DFT results

aqueous [Ce(H2PO4)2(H2O)7]²⁺, tricapped trigonal prismatic, singlet, ligand bound by 2 phosphoryl O, protonated at phosphoryl O ×4; ligand, in any protonation state: phosphate
functional: B3LYP-D4/C-PCM with no outer waters
highest normal-mode frequency (harmonic): 3832 cm⁻¹

the reaction Ir(MeCp)(cod)* → Ir(cod)* + (MeCp)* on Ir(111) precovered with 5.6 CO per nm², 1.61 nm² cell, cod: 1,5-cyclooctadiene
functional: harmonic transition-state theory on r2SCAN+rVV10//rev-vdW-DF2
remark: the same calculation in rev-vdW-DF2 missed its lab check on clean surfaces' barriers; DFT didn't follow the whole path; may be too fast, as any rise to the separated fragments isn't counted
200 °C forward rate constant, log10(k/s⁻¹): -0.3
300 °C forward rate constant, log10(k/s⁻¹): 1.9
400 °C forward rate constant, log10(k/s⁻¹): 3.5
log10 of the reactive sticking coefficient at 300 °C, neglecting site blocking by the layer: -4.7

the transition state of the gas-phase protolysis Mo(OH)2Cl2 + H2O → Mo(OH)3Cl + HCl, triplet path
functional: ωB97X-D3(BJ)
bond-forming H···Cl distance: 1.46 Å
MBO(H···Cl) for the bond being formed: 0.63

SiH₃CH₃ adsorbate on the Si termination of CoSi₂(111) with an existing CH₂CHCH₂ adlayer (6.3 CH₂CHCH₂ nm⁻²), 1.12 nm² surface supercell
functional: rev-vdW-DF2
remark: this method missed its lab check on clean surfaces; the surface itself rearranges; the search may have missed a lower arrangement of the layer
E_ads (negative if bound): -0.34 eV
weakening of adsorption relative to the clean surface (positive if weaker): -0.06 eV

2H-AlN, Y substituting for Al adjacent to Zn substituting for Al, charge +1, spin 1, about C1 symmetry, nucleus: Al with 4 N at 1.85 to 1.88 Å, 1.87 Å from the atom with the most spin
functional: DD-PBE0 on HSE06 geometries
remark: the isotropic part lacks core polarization
isotropic component of the aluminum-27 hyperfine interaction: -12.5 MHz
²⁷Al anisotropic hyperfine constant b (A∥ = a + 2b): 0.42 MHz

first activated complex formed as HF splits the tin–oxygen bond of Sn(OH)₃-OSn(OH)₃ (a cluster mimicking SnO₂) in aqueous solution, 6 further explicit waters, etchant at 1 mol/L, a path on which the metal first binds the new group; at this point: Sn-F forms and 2 H transfers
functional: B3LYP-D4/C-PCM
interatomic distance r(Sn-O) for the bond to the departing group: 2.122 Å
imaginary frequency (absolute value): 48 cm⁻¹
d(Sn–F) of the forming bond: 3.197 Å
attack angle relative to the bond to the leaving group: 91 degrees

rock-salt MgO, Ag substituting for Mg, total spin moment of 1 μB in the +2 charge state and 2 μB in the +1 charge state
functional: r²SCAN
remark: one charge would lose its carrier to a band; from an extrapolated curve; such values missed their lab check
energy released on relaxing charge state +2 from the equilibrium geometry of charge state +1 to its own: 0.89 eV
mean number of phonons emitted (Huang–Rhys factor) on relaxing in charge state +2 from the charge +1 geometry: 13

hydroxylated hexagonal La2O3(0001), with 10.0 OH per nm², C atom (in C8H20N2OTa; bonded to N and 3 C) of the adsorbed product of the step O-Ta(NtBu)(NEt2)2* + H2O → O-Ta(NtBu)(NEt2)(OH)* + HNEt2 (earlier: Ta(NtBu)(NEt2)3 binds at O-H and loses NEt2 as HNEt2), coverage 0.83 per nm²
functional: r2SCAN ΔSCF on r2SCAN+rVV10 geometries
remark: not checked against measurements; one of several forms of this termination; the surface is metastable, as it has a lower form; the product may have lower forms; a little less sure, as it converged slowly
core-level C 1s binding-energy shift (relative to C bonded to N and 3 C in gaseous Ta(NtBu)(NEt2)3): -1.32 eV
final-state (screening) part of the C 1s shift (relative to C bonded to N and 3 C in gaseous Ta(NtBu)(NEt2)3): -0.74 eV

polar o-phase ZrO₂ (Pca21, No. 29) with S at an anion-site fraction of 1.56%, stress-free Zr₃₂O₆₃S supercell, uniform ferroelectric switching through the tetragonal phase
functional: DFT-LDA
remark: the same calculation in r2SCAN+rVV10 missed its lab check; probably an upper bound; real films switch at far lower fields
homogeneous-switching coercive field from the path's steepest slope, forward: 11.1 MV/cm
Ec,int from the path's maximum slope, backward direction: 11.2 MV/cm

CoCp2 adsorbed on bare Pd(111), 0.95 intact molecules per nm²
functional: r2SCAN+rVV10
remark: partly dissociated, with a bond stretched by over 18%
shortest Co_ads–Pd_surf bond distance: 2.43 Å
shortest C_ads–Pd_surf bond distance: 2.14 Å
largest Co-C bond length change, adsorbed minus free molecule: 1.355 Å
largest-magnitude change in C-C bond length on adsorption (signed): 0.058 Å
largest C-H bond length change, adsorbed minus free molecule: 0.016 Å

ZrO₂:(Y,Cl) in the polar Pca2₁ phase, 3.12% cation-site Y and 1.56% anion-site Cl, zero stress, single Zr₃₁YO₆₃Cl SQS cell, homogeneous polarization switching with polar and spacer layers interchanged
functional: r²SCAN
remark: the same calculation in r2SCAN+rVV10 missed its lab check; another path to the same state is lower; real films switch at far lower fields
homogeneous-switching coercive field from the path's steepest slope, forward: 11.0 MV/cm
Ec,int from the path's maximum slope, backward direction: 8.0 MV/cm

a 5-atom Ni cluster on hydroxylated monoclinic HfO2(-111), with 2.3 terminal OH and 2.3 bridging OH per nm², lowest form found, unreacted with the surface
functional: r2SCAN+rVV10
remark: this method missed its lab check; rests on an intact structure that is metastable against reacting with the surface
energy cost of dividing into two surface-bound clusters with 3 and 2 atoms: 1.28 eV